Calculated properties

We ran r2SCAN+rVV10 on rock-salt cerium monotelluride and found that its shortest Ce–Te bond length is 3.20 Å.
When trigonal lithium lanthanum antimonide Li₃LaSb₂ [No. 164] is calculated with DFT-r2SCAN, the shortest Li–Sb bond length is 2.78 Å, the shortest Li–Li bond length is 2.88 Å and the shortest La–Sb bond length is 3.30 Å.
When Ag3VS4 [C2/c] is calculated with DFT-r2SCAN, the shortest V–S bond length is 2.13 Å and the shortest Ag–S bond length is 2.42 Å.
We ran DFT-r2SCAN on tetragonal MoCrRh₆ intermetallic [No. 123] and found that its shortest Rh–Rh bond length is 2.68 Å, its shortest Cr–Rh bond length is 2.69 Å and its shortest Mo–Rh bond length is 2.69 Å.
When tetragonal thallium bromide TlBr₂ [No. 88] is calculated with r2SCAN+rVV10, the shortest Tl–Br bond length is 2.61 Å.
We ran DFT-r2SCAN on LaY2Pd [P4/mmm] and found that its shortest Y–Pd bond length is 3.04 Å and its shortest La–La bond length is 3.61 Å.
We ran DFT-r2SCAN on CsIn3O5 [Pnma] and found that its shortest In–O bond length is 2.08 Å and its shortest Cs–O bond length is 3.04 Å.
When orthorhombic CsLiSiAs₂ [No. 67] is calculated with r2SCAN+rVV10, the shortest Si–As bond length is 2.38 Å, the shortest Li–As bond length is 2.43 Å and the shortest Cs–As bond length is 3.64 Å.